Relaxed structures from a DFT study of Si on C's site near the interface of nitrided SiO2 on the polar faces of 4H-SiC

They can include metastable forms and reference structures, such as a clean host or a free molecule. Learned potentials proposed many of the starting structures, and made any amorphous part.

A periodic cell (C82H3N13O62Si123, charge +1, net moment 1 μB), relaxed in HSE06:
283
Lattice="11.0972 0 0 -0.4268 11.089 0 -0.4669 -0.38 26.8402" pbc="T T T"
C 7.987 0.711 0.543
C 2.032 2.075 0.712
C 3.293 7.304 0.688
C 0.208 7.959 0.676
C 10.131 2.952 0.798
C 6.342 6.53 0.751
N 5.01 1.39 0.929
C 1.219 5.079 0.862
N 8.376 8.799 0.895
N 5.412 9.575 0.871
N 10.547 10.983 0.904
N 7.098 3.62 0.982
N 4.199 4.303 0.976
N 9.251 5.837 1.021
N 2.453 10.263 0.95
Si 1.58 0.338 1.35
Si 9.725 1.147 1.296
Si 6.686 1.914 1.349
Si 3.765 2.608 1.348
Si 5.032 7.865 1.285
Si 1.997 8.561 1.323
Si 10.047 9.3 1.288
Si 7.107 10.019 1.255
Si 0.768 3.353 1.408
Si 8.778 4.148 1.432
Si 5.847 4.793 1.437
Si 2.95 5.533 1.425
Si 8.049 7.089 1.406
Si 4.148 10.768 1.353
Si -0.157 6.264 1.467
C 9.672 1.145 3.197
C 6.711 1.867 3.243
C 3.721 2.616 3.242
C 4.997 7.785 3.203
C 2 8.505 3.224
C 10.123 9.25 3.203
C 7.133 10.039 3.188
C 4.155 10.738 3.238
C 1.581 0.396 3.254
C 0.748 3.362 3.275
C 8.833 4.1 3.301
C 5.86 4.844 3.304
C 2.886 5.579 3.296
C -0.117 6.305 3.32
C 7.981 7.07 3.283
Si 3.322 0.892 3.84
Si 0.276 1.642 3.829
Si 0.72 9.734 3.835
Si 8.839 10.499 3.837
Si 6.284 0.15 3.876
Si 8.404 2.367 3.884
Si 5.434 3.106 3.888
Si 2.456 3.844 3.897
Si 10.546 4.581 3.914
Si 7.56 5.342 3.919
Si 4.587 6.076 3.904
Si 1.594 6.797 3.906
Si 9.689 7.551 3.902
Si 6.701 8.309 3.861
Si 3.715 9.016 3.859
C 3.342 0.9 5.728
C 0.262 1.658 5.714
C 0.725 9.727 5.749
C 6.283 0.144 5.782
C 8.406 2.362 5.781
C 5.44 3.11 5.779
C 2.448 3.844 5.788
C 10.545 4.591 5.796
C 7.561 5.335 5.8
C 4.583 6.072 5.795
C 1.59 6.802 5.801
C 9.687 7.552 5.792
C 6.697 8.29 5.773
C 3.716 9.012 5.774
C 8.839 10.49 5.751
Si 1.59 0.43 6.086
Si 9.674 1.118 6.385
Si 6.702 1.869 6.411
Si 3.741 2.624 6.385
Si 0.73 3.365 6.381
Si 8.832 4.094 6.401
Si 5.86 4.836 6.414
Si 2.881 5.572 6.408
Si -0.13 6.324 6.406
Si 7.979 7.056 6.416
Si 5 7.789 6.419
Si 2.022 8.518 6.425
Si 10.108 9.269 6.411
Si 7.134 10.002 6.406
Si 4.155 10.728 6.408
Si 1.574 0.327 8.283
C 9.607 1.126 8.272
C 6.678 1.872 8.305
C 3.786 2.647 8.276
C 0.706 3.402 8.275
C 8.825 4.093 8.277
C 5.867 4.833 8.306
C 2.886 5.542 8.292
C -0.143 6.334 8.287
C 7.971 7.029 8.311
C 5.001 7.769 8.316
C 2.028 8.448 8.332
C 10.077 9.215 8.312
C 7.15 9.985 8.304
C 4.216 10.706 8.316
Si 7.935 0.639 8.937
Si 2.106 2.372 8.928
Si 10.071 2.84 8.872
Si 7.13 3.594 8.937
Si 4.186 4.354 8.949
Si 1.153 5.145 8.889
Si 9.264 5.805 8.935
Si 6.279 6.541 8.949
Si 8.394 8.733 8.948
Si 4.997 1.359 8.952
Si 3.307 7.237 8.965
Si 0.291 8.029 8.973
Si 5.469 9.477 8.953
Si 10.289 10.922 9.045
Si 2.63 10.061 9.078
C 10.072 2.821 10.72
C 1.161 5.103 10.749
C 7.974 0.626 10.838
C 4.986 1.349 10.846
C 2.042 2.066 10.757
C 7.134 3.588 10.832
C 9.271 5.793 10.837
C 6.275 6.532 10.845
C 8.409 8.762 10.844
C -0.162 -0.121 10.914
C 4.149 4.316 10.857
C 3.284 7.248 10.871
C 0.28 8.015 10.88
C 5.421 9.469 10.856
C 2.458 10.182 10.947
Si 0.699 3.341 11.149
Si 8.856 4.058 11.445
Si 7.986 7.033 11.45
Si 1.579 0.361 11.508
Si 9.68 1.141 11.479
Si 6.695 1.867 11.455
Si 3.722 2.59 11.483
Si 5.868 4.812 11.49
Si 2.845 5.523 11.503
Si -0.127 6.27 11.503
Si 4.989 7.736 11.507
Si 1.99 8.457 11.532
Si 10.099 9.252 11.523
Si 7.121 9.988 11.472
Si 4.165 10.708 11.51
C 0.743 3.305 12.869
C 6.683 1.875 13.321
C 7.999 7.045 13.31
C 9.719 1.166 13.362
C 3.689 2.597 13.379
C 8.903 4.038 13.359
C 5.907 4.819 13.399
C 2.824 5.484 13.434
C 4.97 7.707 13.424
C 1.968 8.456 13.401
C 10.107 9.292 13.417
C 7.111 9.999 13.354
C 4.149 10.697 13.384
C 1.593 0.398 13.491
C -0.128 6.234 13.45
Si 0.358 1.822 13.899
Si 8.401 2.353 13.946
Si 2.215 3.72 13.891
Si -0.375 4.368 13.899
Si 7.666 5.32 13.935
Si 6.261 0.153 13.972
Si 3.337 0.873 14.019
Si 5.424 3.118 14.005
Si 9.675 7.563 13.98
Si 6.701 8.251 13.982
Si 3.687 8.964 13.952
Si 8.799 10.543 13.971
Si 4.553 5.947 14.065
Si 1.566 6.71 14.106
Si 0.718 9.72 14.089
C 0.736 3.284 15.178
O 7.965 5.437 15.542
H 6.712 8.247 15.461
O 3.637 0.966 15.637
O 8.382 2.194 15.581
O 3.487 8.92 15.569
O 8.543 10.74 15.596
N 6.301 0.413 15.705
O 4.548 5.664 15.699
N 9.505 7.758 15.685
N 5.369 3.1 15.758
N 0.738 9.408 15.826
N 1.633 6.774 15.876
Si 7.919 0.759 16.213
Si 5.052 1.464 16.306
H 0.714 3.259 16.265
Si 2.13 8.417 16.306
Si 8.993 6.301 16.448
Si 5.009 4.49 16.747
O 10.366 5.426 16.701
Si -0.618 8.759 16.713
Si 0.611 6.239 17.194
O 6.12 5.172 17.717
O 0.03 7.666 17.73
O 7.912 0.875 17.786
O 3.915 3.925 17.839
O 8.224 6.751 17.76
O 2.583 8.413 17.829
O 9.781 9.683 17.834
O 4.899 1.518 17.916
Si 6.875 6.34 18.538
O 1.157 5.642 18.617
O 5.964 7.668 18.701
O 0.278 0.649 18.831
Si 3.989 2.585 18.762
O 2.511 1.979 18.962
Si 10.014 10.467 19.225
Si 7.62 0.372 19.285
O 6.025 10.332 19.316
Si 2.464 8.848 19.366
O 2.066 10.413 19.377
Si 1.718 0.733 19.572
Si 5.533 8.833 19.743
O 8.998 -0.268 19.78
O 7.44 5.8 19.941
Si 0.681 6.368 20.033
O 3.945 8.769 19.988
O 10.144 6.2 20.123
O 1.426 7.828 20.092
O 7.413 1.715 20.15
O 4.615 2.799 20.224
O -0.377 9.816 20.567
Si 8.807 5.505 20.756
O 8.925 3.879 20.86
O 6.216 8.458 21.148
O 1.418 0.867 21.17
Si 7.916 2.7 21.342
O 1.193 5.655 21.398
Si 5.125 2.615 21.742
Si 0.208 10.683 21.831
O 6.545 3.379 21.895
O 5.429 1.076 22.164
O 8.576 6.117 22.224
O 7.607 10.421 22.162
O 8.645 1.836 22.505
Si 6.612 9.208 22.503
O 10.527 0.056 22.775
O 3.99 3.129 22.753
O 1.26 9.921 22.802
Si 8.972 0.33 23.001
Si 1.297 5.782 22.998
O 5.328 9.817 23.262
O 2.344 6.923 23.449
O 7.346 8.157 23.438
Si 5.284 0.24 23.539
O 1.839 4.377 23.546
Si 7.736 6.607 23.488
O 6.405 5.707 23.679
O -0.089 6.125 23.745
O 3.727 0.216 23.884
Si 3.192 3.671 24.033
Si 2.034 10.363 24.159
O 8.622 0.018 24.569
O 4.587 7.324 24.685
O 6.141 0.875 24.781
O 4.203 4.689 24.779
Si 5.296 5.872 24.827
O 8.642 6.545 24.806
Si 2.993 7.531 24.785
O 2.555 9.059 24.933
O 1.511 0.144 25.129
O 2.654 2.547 25.068
Si 10.127 6.059 25.095
O -0.048 2.178 25.214
O 8.274 2.372 25.354
Si 7.602 0.874 25.503
O 9.978 4.483 25.478
Si 1.429 1.667 25.67
Si 9.736 2.923 25.817
O 2.547 6.72 26.13
O -0.292 7.15 26.13
O 6.112 5.884 26.216
H 0.796 4.717 26.614

A periodic cell (C82H3N13O62Si123), relaxed in HSE06:
283
Lattice="11.0972 0 0 -0.4268 11.089 0 -0.4669 -0.38 26.8402" pbc="T T T"
C 7.985 0.7 0.542
C 2.031 2.063 0.709
C 3.294 7.29 0.684
C 0.207 7.945 0.673
C 10.13 2.94 0.799
C 6.339 6.517 0.753
N 5.009 1.377 0.926
C 1.218 5.066 0.861
N 8.37 8.784 0.885
N 5.41 9.561 0.867
N 2.453 10.249 0.94
N 10.543 10.97 0.895
N 7.097 3.608 0.981
N 4.198 4.291 0.972
N 9.25 5.824 1.017
Si 9.725 1.132 1.3
Si 5.03 7.852 1.291
Si 1.999 8.546 1.319
Si 10.041 9.286 1.284
Si 7.104 10.004 1.257
Si 1.578 0.324 1.352
Si 6.683 1.902 1.355
Si 3.764 2.595 1.354
Si 0.768 3.34 1.414
Si 8.777 4.136 1.438
Si 5.845 4.779 1.441
Si 2.95 5.519 1.427
Si 8.047 7.076 1.408
Si 4.146 10.754 1.356
Si -0.159 6.252 1.47
C 1.579 0.378 3.244
C 9.672 1.132 3.195
C 6.709 1.855 3.244
C 3.718 2.601 3.241
C 4.996 7.772 3.204
C 2.003 8.485 3.208
C 10.116 9.233 3.187
C 7.131 10.027 3.186
C 4.154 10.725 3.234
C 0.749 3.347 3.274
C 8.833 4.088 3.303
C 5.858 4.83 3.305
C 2.886 5.563 3.296
C -0.118 6.291 3.32
C 7.978 7.056 3.281
Si 3.317 0.876 3.846
Si 0.279 1.625 3.838
Si 0.717 9.707 3.824
Si 8.841 10.486 3.837
Si 6.281 0.138 3.878
Si 8.404 2.353 3.889
Si 5.429 3.092 3.896
Si 2.455 3.828 3.906
Si 10.548 4.565 3.921
Si 7.558 5.329 3.924
Si 4.585 6.063 3.909
Si 1.594 6.783 3.907
Si 9.688 7.538 3.903
Si 6.7 8.297 3.864
Si 3.711 9.004 3.859
C 3.335 0.883 5.719
C 0.266 1.638 5.711
C 0.718 9.686 5.697
C 8.84 10.48 5.748
C 6.282 0.135 5.781
C 8.406 2.352 5.783
C 5.434 3.098 5.784
C 2.448 3.83 5.792
C 10.548 4.576 5.801
C 7.559 5.324 5.802
C 4.582 6.062 5.796
C 1.591 6.785 5.798
C 9.684 7.538 5.789
C 6.696 8.282 5.773
C 3.713 9.002 5.772
Si 1.58 0.366 6.111
Si 9.682 1.111 6.387
Si 6.7 1.861 6.416
Si 3.732 2.602 6.404
Si 0.734 3.342 6.402
Si 8.834 4.084 6.406
Si 5.857 4.825 6.421
Si 2.879 5.557 6.416
Si -0.129 6.311 6.41
Si 7.978 7.047 6.418
Si 4.997 7.782 6.421
Si 2.013 8.507 6.418
Si 10.116 9.257 6.404
Si 7.135 9.997 6.407
Si 4.148 10.724 6.409
Si 1.581 0.356 8.257
C 9.612 1.129 8.274
C 6.679 1.871 8.309
C 3.787 2.652 8.289
C 0.712 3.417 8.291
C 8.826 4.092 8.282
C 5.867 4.835 8.31
C 2.889 5.54 8.297
C -0.142 6.338 8.29
C 7.971 7.03 8.312
C 5.001 7.771 8.316
C 2.029 8.44 8.327
C 10.078 9.217 8.308
C 7.15 9.987 8.304
C 4.213 10.707 8.315
Si 7.942 0.643 8.935
Si 10.087 2.845 8.876
Si 7.131 3.596 8.938
Si 1.151 5.14 8.893
Si 9.267 5.807 8.935
Si 6.279 6.543 8.948
Si 8.399 8.738 8.943
Si 5.465 9.483 8.95
Si 4.989 1.367 8.952
Si 2.091 2.316 8.955
Si 4.183 4.345 8.952
Si 3.303 7.237 8.96
Si 0.292 8.033 8.966
Si 10.315 10.929 9.032
Si 2.607 10.069 9.056
C 10.085 2.834 10.727
C 7.977 0.637 10.838
C 2.056 2.111 10.802
C 7.138 3.598 10.836
C 1.164 5.119 10.758
C 9.273 5.802 10.84
C 6.278 6.543 10.846
C 8.413 8.773 10.841
C -0.155 -0.106 10.909
C 4.984 1.365 10.851
C 4.156 4.332 10.865
C 3.285 7.262 10.871
C 0.281 8.027 10.879
C 5.423 9.48 10.855
C 2.457 10.196 10.938
Si 0.723 3.353 11.174
Si 8.865 4.066 11.447
Si 7.99 7.045 11.446
Si 1.591 0.394 11.492
Si 9.688 1.153 11.473
Si 6.693 1.876 11.452
Si 3.713 2.613 11.495
Si 5.87 4.824 11.489
Si 2.847 5.538 11.501
Si -0.123 6.282 11.502
Si 4.99 7.748 11.502
Si 1.991 8.476 11.524
Si 10.106 9.27 11.515
Si 7.123 10 11.465
Si 4.16 10.722 11.5
C 0.722 3.341 12.893
C 6.682 1.889 13.323
C 7.999 7.06 13.31
C 9.719 1.181 13.363
C 3.691 2.619 13.396
C 8.899 4.054 13.367
C 5.906 4.834 13.403
C 2.823 5.501 13.439
C 4.969 7.721 13.423
C 1.967 8.474 13.4
C 10.108 9.309 13.415
C 7.112 10.013 13.352
C 4.146 10.713 13.382
C 1.592 0.419 13.496
C -0.132 6.253 13.458
Si 0.357 1.844 13.906
Si 8.401 2.367 13.944
Si 2.207 3.739 13.902
Si -0.381 4.387 13.921
Si 7.663 5.335 13.933
Si 3.686 8.98 13.947
Si 6.26 0.166 13.964
Si 3.335 0.891 14.018
Si 5.422 3.132 14.007
Si 9.675 7.581 13.976
Si 6.7 8.266 13.977
Si 8.801 10.559 13.964
Si 4.551 5.962 14.064
Si 1.564 6.728 14.101
Si 0.718 9.743 14.082
C 0.733 3.3 15.203
O 7.958 5.458 15.546
H 6.713 8.262 15.457
O 3.639 0.974 15.642
O 8.381 2.204 15.583
O 3.489 8.933 15.568
O 8.545 10.749 15.595
N 6.302 0.42 15.704
O 4.55 5.675 15.703
N 9.504 7.776 15.686
N 5.378 3.108 15.766
N 0.738 9.425 15.826
N 1.63 6.791 15.877
Si 7.92 0.767 16.205
Si 5.055 1.472 16.302
H 0.723 3.266 16.29
Si 2.129 8.434 16.299
Si 8.989 6.321 16.444
Si 5.011 4.498 16.743
O 10.358 5.445 16.71
Si -0.616 8.774 16.708
Si 0.608 6.256 17.188
O 6.12 5.177 17.721
O 0.029 7.682 17.733
O 7.914 0.877 17.782
O 3.919 3.934 17.844
O 8.222 6.767 17.763
O 2.58 8.433 17.827
O 9.781 9.696 17.834
O 4.901 1.521 17.916
Si 6.876 6.347 18.534
O 1.156 5.655 18.613
O 5.961 7.672 18.703
O 0.281 0.66 18.835
Si 3.994 2.59 18.759
O 2.514 1.989 18.971
Si 10.015 10.477 19.222
Si 7.622 0.378 19.278
O 6.029 10.335 19.319
Si 2.463 8.857 19.363
O 2.068 10.423 19.39
Si 1.72 0.744 19.577
Si 5.533 8.838 19.743
O 9.001 -0.254 19.783
O 7.44 5.805 19.939
Si 0.681 6.376 20.027
O 3.944 8.777 19.988
O 7.412 1.72 20.146
O 10.143 6.206 20.123
O 1.428 7.836 20.093
O 4.622 2.799 20.223
O -0.377 9.824 20.565
Si 8.807 5.508 20.753
O 8.924 3.881 20.858
O 6.214 8.458 21.148
O 1.412 0.876 21.174
Si 7.917 2.701 21.34
O 1.191 5.658 21.391
Si 5.128 2.61 21.741
Si 0.208 10.686 21.832
O 6.547 3.377 21.898
O 5.436 1.072 22.162
O 8.575 6.116 22.221
O 7.611 10.415 22.16
O 8.647 1.831 22.498
Si 6.613 9.204 22.504
O 10.526 0.053 22.778
O 3.99 3.117 22.75
O 1.262 9.921 22.796
Si 8.97 0.327 23.003
Si 1.293 5.777 22.993
O 5.331 9.816 23.263
O 2.337 6.92 23.445
O 7.345 8.151 23.437
Si 5.287 0.238 23.539
O 1.841 4.37 23.53
Si 7.736 6.6 23.49
O 6.407 5.698 23.677
O -0.093 6.11 23.739
O 3.728 0.213 23.875
Si 3.19 3.663 24.029
Si 2.036 10.36 24.155
O 8.616 0.011 24.567
O 4.587 7.316 24.659
O 6.141 0.873 24.78
O 4.202 4.681 24.769
Si 5.294 5.865 24.824
O 8.644 6.537 24.804
Si 2.994 7.524 24.78
O 2.561 9.053 24.922
O 1.512 0.139 25.121
O 2.648 2.54 25.06
Si 10.128 6.046 25.096
O -0.05 2.168 25.212
O 8.275 2.362 25.351
Si 7.601 0.865 25.512
O 9.976 4.469 25.471
Si 1.427 1.659 25.675
Si 9.735 2.911 25.824
O 2.559 6.708 26.12
O -0.288 7.136 26.123
O 6.104 5.882 26.213
H 0.795 4.704 26.613
